Computed values

Within r2SCAN meta-GGA, Bi on the Ti site (Bi<sub>Ti</sub>) in ZnTi<sub>2</sub>N MAX phase (25% Bi-doped) is found to have a density of states within about 0.4 eV of the Fermi energy of 0.440 states/eV per atom.
Within GGA-PBEsol, Ta3NbCo12 in Im-3m is found to have a density of states within about 0.4 eV of the Fermi energy of 1.087 states/eV per atom and an energy relative to the composition-weighted average of TaCo<sub>3</sub> and NbCo<sub>3</sub> in their Pm-3m forms of 0.132 meV/atom.
ZnPt<sub>3</sub>Ba<sub>2</sub>Si<sub>4</sub> in C222, no. 21 was studied in GGA-PBEsol, where its density of states within about 0.4 eV of the Fermi energy equals 0.470 states/eV per atom.
Within GGA-PBEsol, Li on the Cu site (Li<sub>Cu</sub>) in Al<sub>7</sub>Cu in P4/mmm, no. 123 (1 out of 4) (remark: doubtful) is found to have a density of states within about 0.4 eV of the Fermi energy of 0.355 states/eV per atom.
Au substituting for Ta in C40 TaSi2 in P6422 (11.1% Au) was studied in rev-vdW-DF2, where its density of states within about 0.4 eV of the Fermi energy equals 0.308 states/eV per atom.
Within AM05, Re on the Fe site (Re<sub>Fe</sub>) in linzhiite (FeSi<sub>2</sub>) (1 out of 8) is found to have a density of states within about 0.4 eV of the Fermi energy of 0.345 states/eV per atom.
Within GGA-PBEsol, Ta3HfO8 in Pmmm is found to have a density of states within about 0.4 eV of the Fermi energy of 0.404 states/eV per atom.
TaW3S5Se3 in P3m1 was studied in HSE06+D3(BJ), where its density of states within about 0.4 eV of the Fermi energy equals 0.154 states/eV per atom.
Within r2SCAN meta-GGA, a neutral P-on-Co antisite in SrCo2GeP in I4mm (25-atom cell) is found to have a density of states within about 0.4 eV of the Fermi energy of 0.490 states/eV per atom.
Within TM, CaRuPd2Ga4 in R-3m is found to have a density of states within about 0.4 eV of the Fermi energy of 0.406 states/eV per atom.
Fe on the Pt site (Fe<sub>Pt</sub>) (12-fold site) in Al<sub>2</sub>CuPt<sub>2</sub>Ti in P2/m, no. 10 (1 out of 12) was studied in r2SCAN meta-GGA, where its density of states within about 0.4 eV of the Fermi energy equals 0.391 states/eV per atom, its spin polarization near the Fermi level equals -10.03 % and its maximum local spin moment equals 2.904 μ_B.
Within TM, RhV<sub>5</sub>Si<sub>2</sub> in P-4m2, no. 115 is found to have a density of states within about 0.4 eV of the Fermi energy of 0.672 states/eV per atom.
Within r2SCAN meta-GGA, Sn on the In site (Sn<sub>In</sub>) in InTi<sub>2</sub>N in R-3m, no. 166 (1 out of 7) is found to have a density of states within about 0.4 eV of the Fermi energy of 0.582 states/eV per atom.
SnCdSeTe in R3m, no. 160 was studied in optB88-vdW, where its density of states within about 0.4 eV of the Fermi energy equals 0.179 states/eV per atom.
Zn<sub>3</sub>Ni<sub>2</sub>Ge in Fd-3m, no. 227 was studied in BEEF-vdW, where its density of states within about 0.4 eV of the Fermi energy equals 0.331 states/eV per atom.
Within r2SCAN meta-GGA, neutral antisite Sc on the Pd sublattice (Sc<sub>Pd</sub>) in AgPdSc<sub>2</sub> in Fm-3m, no. 225 (32 atoms/cell) is found to have a density of states within about 0.4 eV of the Fermi energy of 0.802 states/eV per atom.
Substitutional Bi (Bi<sub>Cu</sub>) in fcc Cu (1 out of 27) was studied in AM05 (remark: doubtful), where its density of states within about 0.4 eV of the Fermi energy equals 0.324 states/eV per atom.
Within v2-sregTM, Hf on the Zr site (Hf<sub>Zr</sub>) in hexagonal ZrP (1 out of 16) is found to have a density of states within about 0.4 eV of the Fermi energy of 0.307 states/eV per atom.
Al substituting for Zn (4-fold site) in Sr2Au4Zn3Ga in C222 (1 in 9) was studied in r2SCAN meta-GGA, where its density of states within about 0.4 eV of the Fermi energy equals 0.404 states/eV per atom.
VPt12Au3 in P4/mmm was studied in TASK, where its density of states within about 0.4 eV of the Fermi energy equals 0.982 states/eV per atom.
Neutral interstitial N (N<sub>i</sub>) in AlHf<sub>2</sub>N MAX phase (32 atoms/cell) was studied in HSE06 hybrid DFT, where its density of states within about 0.4 eV of the Fermi energy equals 0.287 states/eV per atom.
Within HSE06 hybrid DFT, neutral antisite Al on the Si sublattice (Al<sub>Si</sub>) in Al<sub>6</sub>RuSi<sub>2</sub> in P31m, no. 157 (27 atoms/cell) is found to have a density of states within about 0.4 eV of the Fermi energy of 0.253 states/eV per atom.
Within r2SCAN meta-GGA, Ba on the Gd site (Ba<sub>Gd</sub>) (18-fold site) in Ni<sub>12</sub>Gd<sub>2</sub>As<sub>7</sub> in P-6, no. 174 (1 out of 4) is found to have a density of states within about 0.4 eV of the Fermi energy of 0.574 states/eV per atom, a spin polarization near the Fermi level of -2.40 %, a net spin magnetic moment per cell of 21.54 μ_B and a maximum local spin moment of 7.114 μ_B.
Within GGA-PBEsol, Ge on the Ga site (Ge<sub>Ga</sub>) in Ga<sub>2</sub>RuHf<sub>6</sub> in P-62m, no. 189 (1 out of 6) is found to have a density of states within about 0.4 eV of the Fermi energy of 0.901 states/eV per atom.